r2SCAN+rVV10 run on pristine W(110), isopropanol adsorbed, 1.13 nm² periodic slab model finished: minimum interatomic distance between O of the adsorbed molecule and W of the substrate surface = 2.17 Å, net molecular charge in the adsorbed state (Bader partitioning) = 0.00 e